First-principles data

With r2SCAN, we obtain for SrCu(SeO3)2 in C2/c, monoclinic a maximum integrated spin magnetization within an atomic sphere of 0.66 Bohr magnetons and an energy by which the best altermagnetic configuration is favored over the best non-altermagnetic one of -6.3 meV per magnetic atom.

With r²SCAN+U, we obtain for Sr3Fe2IrO9 in C2/m, monoclinic a maximum integrated spin magnetization within an atomic sphere of 3.89 Bohr magnetons.

With r²SCAN+U, we obtain for CaBiFeO5 in P2_1/c, monoclinic a maximum integrated spin magnetization within an atomic sphere of 3.83 Bohr magnetons, a mean spin splitting ⟨ΔE_s⟩ of the filled bands (topmost 1 eV) of 0.011 eV, an average spin splitting within 1 eV above the conduction band minimum of 0.039 eV and an energy by which the best altermagnetic configuration is favored over the best non-altermagnetic one of 0.1 meV per magnetic atom.

With r2SCAN, we obtain for CrZr2Se4 in C2/m, monoclinic a maximum integrated spin magnetization within an atomic sphere of 3.57 Bohr magnetons.